Computed values

compound; space group; system; method; remark; result
wurtzite gallium(III) nitride; P6₃mc; uniaxially strained by -2% along [0001]; GFN1-xTB (tight binding); -; "strain energy per atom 3.010 meV/atom; uniaxial stress (+ tensile, − compressive) -3.725 GPa"
TaWAl₁₀ intermetallic; P312; +2.4% strain along the [11-20] axis, no transverse cell relaxation; r2SCAN meta-GGA; -; "strain energy per atom 6.583 meV/atom; uniaxial stress (+ tensile, − compressive) 5.445 GPa"
zinc-blende SiGe; F-43m; +2.25% shear strain between [110] and [001]; DFT (PBEsol); -; "strain energy per atom 2.348 meV/atom; shear stress 1.574 GPa"
ordered In₀.₂₅Al₀.₇₅P; R3m; -0.75% (10-10) biaxial strain; PET-MAD-S 1.6+D3(BJ) (machine-learned potential); -; "strain energy per atom 1.075 meV/atom; avg. in-plane stress (+ = tension) -1.121 GPa"
manganese iron titanium oxide MnFeTi₄O₈; F-43m; (001) biaxial strain, ε∥ = +2%, ε⊥ = 0; SevenNet-0 (machine-learned potential); -; "strain energy per atom 9.387 meV/atom; avg. in-plane stress (+ = tension) 6.361 GPa"
ordered Cd₀.₂₅Zn₀.₇₅S₀.₇₅Se₀.₂₅; R3m; (0001) biaxial strain, ε∥ = +3%, ε⊥ = 0; SevenNet-0 (machine-learned potential); -; "strain energy per atom 17.25 meV/atom; avg. in-plane stress (+ = tension) 3.813 GPa"
titanium niobium nitride Ti₄NbN₅; R-3m; uniaxially strained by -0.75% along [11-20]; PET-MAD-S 1.6 (machine-learned potential); -; "strain energy per atom 0.586 meV/atom; uniaxial stress (+ tensile, − compressive) -2.471 GPa"
terbium telluride TbTe₂; P4/nmm; (001) biaxial strain, ε∥ = +2.25%, ε⊥ = 0; DFT (PBEsol); doubtful; strain energy per atom 12.99 meV/atom
zinc-blende InAs; F-43m; +2% biaxial strain in the (001) plane; GFN1-xTB (tight binding); -; "strain energy per atom 2.791 meV/atom; avg. in-plane stress (+ = tension) 0.786 GPa"
Nb2MoN3; P-6m2; +3% uniaxial strain along [1-100]; MACE-MPA-0 (machine-learned potential); -; "strain energy per atom 9.539 meV/atom; uniaxial stress (+ tensile, − compressive) 9.287 GPa"
indium gallium nitride InGa₂N₃; I-4m2; +1% (001) biaxial strain; GFN1-xTB (tight binding); -; "strain energy per atom 1.086 meV/atom; avg. in-plane stress (+ = tension) 1.203 GPa"
TiPdZn₂ intermetallic; Fm-3m; uniaxially strained by +1.6% along [110]; PET-MAD-S 1.6 (machine-learned potential); -; "strain energy per atom 0.876 meV/atom; uniaxial stress (+ tensile, − compressive) 1.306 GPa"
lithium copper cobalt oxide Li₄CuCoO₄; P2/m; +1% (001) biaxial strain; MACE-MPA-0 (machine-learned potential); -; "strain energy per atom 1.255 meV/atom; avg. in-plane stress (+ = tension) 2.075 GPa"
Mg3Zn5O8; Imm2; +0.75% biaxial strain in the (010) plane; rigid-ion Morse (force field); -; "strain energy per atom 0.893 meV/atom; avg. in-plane stress (+ = tension) 1.538 GPa"
PbSn intermetallic; R-3m; +3% (10-10) biaxial strain; DFT-LDA; doubtful; strain energy per atom -1.307 meV/atom
Cd2HgSTe2; Imm2; -0.8% uniaxial strain along [001]; DFT (PBEsol); -; "strain energy per atom 0.168 meV/atom; uniaxial stress (+ tensile, − compressive) -0.183 GPa"
barium lead zirconium oxide BaPbZr₂O₆; Pmm2; uniaxially strained by -1% along [010]; DFT (PBEsol); -; "strain energy per atom 1.066 meV/atom; uniaxial stress (+ tensile, − compressive) -2.284 GPa"
indium vanadate; I4₁/a; uniaxially strained by +1.5% along [110]; MACE-MPA-0 (machine-learned potential); -; "strain energy per atom 0.417 meV/atom; uniaxial stress (+ tensile, − compressive) 0.837 GPa"
BiAsN₂F₂; C2/c; +3% shear, axes [001] and [010]; PBE+D3(BJ); -; "strain energy per atom 0.630 meV/atom; shear stress 0.423 GPa"
titanium vanadium oxide TiV₃O₈; P2/m; (001) biaxial strain, ε∥ = -2.25%, ε⊥ = 0; CHGNet 0.3.0 (machine-learned potential); -; "strain energy per atom 14.25 meV/atom; avg. in-plane stress (+ = tension) -10.42 GPa"
magnesium tantalum niobium oxide MgTaNbO₆; P-42₁m; uniaxially strained by -0.8% along [001]; DFT (PBEsol); -; "strain energy per atom 0.735 meV/atom; uniaxial stress (+ tensile, − compressive) -2.567 GPa"
Ca3Ag3SbPAs; P-6; +1% biaxial strain in the (0001) plane, other dimensions held; SevenNet-0 (machine-learned potential); -; "strain energy per atom 1.549 meV/atom; avg. in-plane stress (+ = tension) 1.079 GPa"
Bi₂TeI; R-3m; -0.75% (0001) biaxial strain; PBE+D3(BJ); -; "strain energy per atom 0.569 meV/atom; avg. in-plane stress (+ = tension) -0.341 GPa"
ReO3-type tungsten(VI) oxide; -; +2.4% strain along the [111] axis, no transverse cell relaxation; r2SCAN meta-GGA; -; "strain energy per atom 8.127 meV/atom; uniaxial stress (+ tensile, − compressive) 8.258 GPa"